First-principles data

r2SCAN+U run on TiVO4 (Pmn21), at 300 K finished: lattice thermal conductivity = 12 W/(m K), isotopically pure lattice thermal conductivity = 12 W/(m K), lattice thermal conductivity in 100 nm grains = 7.9 W/(m K), lattice thermal diffusivity = 4.5 mm²/s, isochoric heat capacity = 2.68 MJ/(m³ K), heat capacity weighted anharmonic linewidth percent of frequency = 2.4
r²SCAN run on CaIn2O4 (Fd-3m), at 300 K finished: lattice thermal conductivity = 15 W/(m K), isotopically pure lattice thermal conductivity = 15 W/(m K), lattice thermal conductivity in 100 nm grains = 6.8 W/(m K), lattice thermal diffusivity = 6.2 mm²/s, isochoric heat capacity = 2.35 MJ/(m³ K), heat capacity weighted anharmonic linewidth percent of frequency = 1.6
r²SCAN run on Nb3Si2 (P4/mbm), at T = 600 K (remark: metallic, and in good metals electrons carry most of the heat; by r2SCAN, their part is 16 W/(m K) at 300 K; the lattice part leaves out scattering by electrons, so may be too high) finished: lattice thermal conductivity = 9.4 W/(m K), isotopically pure lattice thermal conductivity = 9.5 W/(m K), lattice thermal conductivity in 100 nm grains = 6.6 W/(m K), lattice thermal diffusivity = 3.7 mm²/s, isochoric heat capacity = 2.52 MJ/(m³ K), heat capacity weighted anharmonic linewidth percent of frequency = 0.93
r2SCAN+U run on CrF4Na2 (P21/c), at T = 300 K finished: lattice thermal conductivity (a) = 2.1 W/(m K), lattice thermal conductivity (b) = 1.8 W/(m K), lattice thermal conductivity (c) = 1.8 W/(m K)
r2SCAN+rVV10 run on CsS4SiTb (P212121), at T = 600 K finished: lattice thermal conductivity (a) = 0.58 W/(m K), lattice thermal conductivity (b) = 0.85 W/(m K), lattice thermal conductivity (c) = 0.31 W/(m K)
r2SCAN+U run on Ga2NiO6Te (C2/c), at T = 600 K finished: lattice thermal conductivity = 3.8 W/(m K), isotopically pure lattice thermal conductivity = 3.9 W/(m K), lattice thermal conductivity in 100 nm grains = 3.0 W/(m K), lattice thermal diffusivity = 1.2 mm²/s, isochoric heat capacity = 3.23 MJ/(m³ K), heat capacity weighted anharmonic linewidth percent of frequency = 4.0
r²SCAN run on CeBS3 (Pna21), at 600 K finished: lattice thermal conductivity = 0.78 W/(m K), isotopically pure lattice thermal conductivity = 0.78 W/(m K), lattice thermal conductivity in 100 nm grains = 0.68 W/(m K), lattice thermal diffusivity = 0.42 mm²/s, isochoric heat capacity = 1.87 MJ/(m³ K), heat capacity weighted anharmonic linewidth percent of frequency = 5.9
r2SCAN+U run on ilmenite-type CoO3Ti, at T = 300 K finished: lattice thermal conductivity = 10 W/(m K), isotopically pure lattice thermal conductivity = 10 W/(m K), lattice thermal conductivity in 100 nm grains = 6.2 W/(m K), lattice thermal diffusivity = 3.3 mm²/s, isochoric heat capacity = 3.05 MJ/(m³ K), heat capacity weighted anharmonic linewidth percent of frequency = 2.2
r2SCAN+rVV10 run on SnGeSe2 (Pmc21), at 300 K finished: lattice thermal conductivity (a) = 3.4 W/(m K), lattice thermal conductivity (b) = 1.5 W/(m K), lattice thermal conductivity (c) = 1.0 W/(m K)
r2SCAN+U run on AgCuFe2O4 (P-6m2), at T = 300 K finished: lattice thermal conductivity (a) = 16 W/(m K), lattice thermal conductivity (b) = 16 W/(m K), lattice thermal conductivity (c) = 26 W/(m K)
r2SCAN+rVV10 run on Br6K4Mg (R-3c), at T = 300 K finished: lattice thermal conductivity (a) = 0.45 W/(m K), lattice thermal conductivity (b) = 0.45 W/(m K), lattice thermal conductivity (c) = 0.62 W/(m K)
r²SCAN run on Ba3Ca2O12SrW2 (P1), at T = 300 K finished: lattice thermal conductivity = 1.1 W/(m K), isotopically pure lattice thermal conductivity = 1.1 W/(m K), lattice thermal conductivity in 100 nm grains = 1.0 W/(m K), lattice thermal diffusivity = 0.48 mm²/s, isochoric heat capacity = 2.31 MJ/(m³ K), heat capacity weighted anharmonic linewidth percent of frequency = 6.1